Computed values

karrooite (magnesium dititanate) (Cmcm, No. 63)
functional: HISS
calculated smallest direct gap: 5.337 eV
lab value: band gap 3.4 eV (pseudobrookite)

ScSnIO$_{6}$ (P312, No. 149)
functional: DFT-PBEsol
bulk modulus: 90 GPa

VSnS$_{2}$Se$_{2}$ (P-3m1, No. 164), at the lattice parameters of NbSnS$_{2}$Se$_{2}$
functional: hybrid DFT (HSE06)
remark: doubtful
calculated band gap: 0.52 eV

CsBrF (I4/mmm, No. 139)
functional: DD-r²SCANH
calculated band gap: 5.79 eV

BaCa2S3 (Immm)
functional: vdW-DF-cx
remark: doubtful: it includes the strain energy of another functional's geometry
formation energy: -2.18 eV/atom

tetragonal perovskite barium metatitanate, ε$_{biax}$ = -0.8% in the (110) plane
functional: DFT-PBEsol
lowest optical phonon at the zone centre (negative if imaginary): -108.1 cm⁻¹
mean electronic relative permittivity: 6.301
long-wavelength refractive index (mean over directions): 2.510
lab value: unstrained BaTiO3 (P4mm): electronic permittivity 5.8 (square of refractive index), refractive index 2.4 (average)

In$_{3}$GaAlP$_{5}$ (Cm, No. 8)
functional: DFT (r2SCAN)
static dielectric constant: 11.8

HfSn3S3Se5 (P3m1), +1.5% uniaxial strain along [11-20], other dimensions held
functional: rVV10
energy relative to the unstrained cell: 1.828 meV/atom
uniaxial stress, positive in tension: 1.500 GPa